Formula	Symmetry	Case	Functional	Remark	E_form [eV]
LiNaSc2Te4	P4/mmm	Va_Te^0 defect (next to 2 Li and 4 Sc), 32-atom supercell, elemental reference states	RPBE	doubtful: it includes the strain energy of another functional's geometry	2.39
Ba2BiCl2O4Sb	Amm2	Va_O^0 defect, 30-atom supercell, elemental reference states	DFT (PBE)	-	3.72
ScBi2SbTe6	Cm	neutral Bi interstitial, 30-atom cell, from the pure elements	DFT-LDA	doubtful: it includes the strain energy of another functional's geometry	1.86
BaCd2Sb2	P-3m1	Va_Cd^0 defect, 30-atom supercell, elemental reference states	DFT (PBE)	-	1.65
MoSi6Ti2	C222	O_i^0 defect, 36-atom supercell, elemental reference states	r2SCAN meta-GGA	-	-0.42
tetragonal HfO2	-	Hf_i^0 defect, +3% biaxial (001) strain, 24-atom supercell, O-rich conditions	DFT (PBEsol)	-	14.11
Cu3Au-type HfRh3	-	Hf_Rh^0 defect, 32-site supercell, μ_Hf at the Hf-rich limit	r²SCAN+SOC	doubtful: it includes the strain energy of another functional's geometry	-1.09
S2Se4Sn3	P3m1	Va_Sn^0 defect (site 3 of 3), 36-atom supercell, elemental reference states	PET-OMat-S+D3(BJ) (machine-learned potential)	-	3.10
PtRh	R-3m	Va_Rh^0 defect, 32-site supercell, μ_Pt at the Pt-rich limit	rSCAN	doubtful: it includes the strain energy of another functional's geometry	1.10
Si3Ge	P-4m2	neutral Cu interstitial, 32-atom cell, Si-rich	MACE-MPA-0 (machine-learned potential)	-	1.22
KLuS2	R-3m	neutral S interstitial, 28-atom cell, from the pure elements	WC	doubtful: it includes the strain energy of another functional's geometry	1.16
InN3ScY	P3m1	Y_Sc^0 defect, 24-atom supercell, elemental reference states	DFT-LDA	doubtful: it includes the strain energy of another functional's geometry	0.26
CoOS	P3m1	S_Co^0 defect, 27-atom supercell, elemental reference states	DFT (PBEsol)	doubtful: it includes the strain energy of another functional's geometry	0.83
beta-NaS	-	Va_Na^0 defect (site 2 of 2), +1% biaxial (0001) strain, 32-atom supercell, Na-rich conditions	optB88-vdW	doubtful: it includes the strain energy of another functional's geometry	2.54
ferroelectric LiNbO3	-	Va_Li^0 defect, 40-atom supercell, elemental reference states	PET-OMat-S+D3(BJ) (machine-learned potential)	-	4.67
Ge2Si3	Cm	neutral Ge vacancy (next to 4 Ge), 30-atom cell, Si-rich	PET-OMat-S (machine-learned potential)	-	2.66